Simulation summary

In on Si's site at the Frank partial of vacancy type in Si (space group Fd-3m) (Burgers vector 1/3⟨111⟩, line along ⟨110⟩, fault plane (111), core structure: 5/7 ring, with every atom fourfold, one defect per 15.4 Å of line) was studied in r²SCAN (remark: this method missed its lab check), where its binding energy to the dislocation (positive if they attract, Fermi level 0.15 eV above the valence band) equals 1.54 eV and its binding energy to the dislocation (positive if they attract, Fermi level 0.54 eV above the valence band) equals 1.01 eV.